Computed values

Y4Rh2Au, (10-11) thin film, approximately 12 Å thick, indexed in the ordered unit cell, with La on the outermost Y sites
functional: HSE06
density of states within about 0.2 eV of the Fermi level: 0.613 states/eV per atom

G-phase Ti6Ni7Al16, Sn incorporated on the Al sublattice (12-fold site), 1-in-16 replacement
functional: r²SCAN
density of states within about 0.4 eV of the Fermi level: 0.387 states/eV per atom

Ba3SrPt [R-3m], La substituting for Sr, 1 in 7
functional: HSE06
density of states within about 0.4 eV of the Fermi level: 0.673 states/eV per atom

CsLiTlBi [R3m], Sn substituting for Bi, 1 in 8
functional: HSE06
remark: doubtful: it includes the strain energy of another functional's geometry
substitution energy: 1.04 eV

monoclinic In3GaSe2S2 [Cm], neutral native S interstitial, 24-atom cell, chemical potentials of the pure elements
functional: HSE06+D3(BJ)
remark: doubtful: it includes the strain energy of another functional's geometry
defect formation energy: 0.80 eV

scheelite-type ScVO4 [I41/a], Se incorporated on the vanadium sublattice, 1-in-8 replacement
functional: r²SCAN
lattice constant a: 4.857 Å
lattice constant c: 10.64 Å
mean distance from the doped site to its 4 nearest neighbours: 1.653 Å
change in volume per atom: 0.415 %

orthorhombic Ca2LaIr(100) [Pnma], slab thickness = 11.3 Å
functional: HSEsol
work function: 2.99 eV

rhombohedral Nb2WTiC4 [R3m]
functional: PET-OMAD-S (machine-learned potential)
elastic constant C44: 180.7 GPa
Poisson's ratio (Hill average): 0.278
longitudinal speed of sound in a polycrystal: 7.240 km/s
transverse speed of sound in a polycrystal: 4.015 km/s
elastic Debye temperature: 607.5 K

Ta3IrRh2 [P4/mmm], neutral Ta vacancy (next to 8 Rh and 4 Ta), 24-atom cell
functional: PBEsol
density of states within about 0.4 eV of the Fermi level: 0.723 states/eV per atom

Ru3Co6Cu5 [P3m1]
functional: PBEsol
remark: doubtful
lattice constant a: 2.556 Å
lattice constant c: 28.49 Å

tetragonal MgRh2Ga4 [P42/mnm], neutral Rh vacancy, 28-atom cell, chemical potentials of the pure elements
functional: LDA
remark: doubtful: it includes the strain energy of another functional's geometry
defect formation energy: 2.17 eV

monoclinic Bi2Te2O7 [C2/m]
functional: DD-r2SCANH
computed band gap: 4.27 eV